{"formula": "niobium trialuminide", "sg": "I4/mmm", "case": "randomly placed Nb atoms on Al sites, D022 structure, 12.0 per 100 lattice sites, or 16% of the Al sites", "xc": "DFT-PBEsol", "DOS at E_F [states/(eV atom)]": 0.42}
{"formula": "NiAl", "sg": "Pm-3m", "case": "free-standing 3.04 nm thick (110) film, 15 atomic layers, with 8.6 H atoms/nm² adsorbed in an ordered layer on the top face", "xc": "PBEsol on rescaled r2SCAN geometries", "electronic density of states D(E_F) per atom of the conducting material [states/(eV atom)]": 0.397}
{"formula": "Ru", "sg": "P63/mmc", "case": "randomly placed interstitial B atoms, 6.2 per 100 lattice sites", "xc": "LDA on PBEsol geometries", "DOS at E_F [states/(eV atom)]": 0.78}
{"formula": "ditungsten nitride", "sg": "I41/amd", "case": "randomly placed C atoms on N sites, 3.1 per 100 lattice sites, or 9% of the N sites", "xc": "DFT-PBEsol", "DOS at E_F [states/(eV atom)]": 0.55}
{"formula": "iridium", "sg": "Fm-3m", "case": "free-standing 0.97 nm diameter [110] nanowire, 14 atoms per repeat", "xc": "RPBE on rescaled r2SCAN geometries", "remark": "functionals differ widely on its moments", "DOS at E_F [states/(eV atom)]": 1.59}
{"formula": "elemental tantalum", "sg": "Im-3m", "case": "free-standing 1.24 nm diameter [111] nanowire, 19 atoms per repeat", "xc": "PBEsol + non-self-consistent spin-orbit coupling on rescaled r2SCAN geometries", "remark": "functionals differ widely on its moments", "DOS at E_F [states/(eV atom)]": 1.55}
{"formula": "tantalum(IV) carbide", "sg": "Fm-3m", "case": "randomly placed Al atoms on Ta sites, 2.9 per 100 lattice sites, or 6% of the Ta sites", "xc": "LDA on PBEsol geometries", "DOS at E_F [states/(eV atom)]": 0.28}
{"formula": "moly disilicide", "sg": "I4/mmm", "case": "randomly placed Si vacancies, 12.2 per 100 lattice sites, or 18% of the Si sites", "xc": "DFT-PBEsol", "remark": "the lattice partly rebuilt itself on relaxing; a cell changed shape, which a film might not allow; not fully relaxed", "DOS at E_F [states/(eV atom)]": 0.49}